{"formula": "Sn3Te2S2", "sg": "C2/m", "xc": "rev-vdW-DF2", "elastic Debye temperature [K]": 169.1}
{"formula": "tetragonal Tl2MnBrCl5", "sg": "I4mm, tetragonal", "xc": "PBEsol", "elastic Debye temperature [K]": 149.8}
{"formula": "monoclinic In5GaP4As2", "sg": "Cm, monoclinic", "xc": "MACE-MPA-0 (machine-learned potential)", "elastic Debye temperature [K]": 266.4}
{"formula": "monoclinic VNi4Al", "sg": "C2/m, monoclinic", "xc": "r2SCAN", "elastic Debye temperature [K]": 481.7}
{"formula": "monoclinic Pb4Sn4Se2Te5S", "sg": "C2/m, monoclinic", "xc": "PBEsol", "elastic Debye temperature [K]": 210.2}
{"formula": "hexagonal Fe6AlGaB", "sg": "P-6, hexagonal", "xc": "MACE-MPA-0 (machine-learned potential)", "elastic Debye temperature [K]": 456.8}
{"formula": "triclinic Sc4Ta2B3C", "sg": "P1, triclinic", "xc": "PET-OMat-S (machine-learned potential)", "elastic Debye temperature [K]": 435.3}
{"formula": "monoclinic Ag4TeSe2S3", "sg": "C2/m, monoclinic", "xc": "PET-OMat-S (machine-learned potential)", "elastic Debye temperature [K]": 209.2}